Simulation summary

| Compound | System | Method | Remark | Equilibrium charge state at any Fermi energy within the band gap of bixbyite-phase In2O3 [e] |
|---|---|---|---|---|
| oxygen vacancy complexed with fluorine in the vicinity of the interface of amorphous Al2O3 with bixbyite-type In2O3(001) | at a depth of 1.2 Å in amorphous Al2O3 from interface 1 | DFT (r2SCAN) | one site in one model; shallow levels aren't counted | 1 |